Computed values

monoclinic ordered Ge0.25Si0.75 (Cm), -1.5% uniaxial strain along [100] / Tersoff (force field) / elastic strain energy: 2.058 meV atom⁻¹ / tension-positive uniaxial stress: -2.115 GPa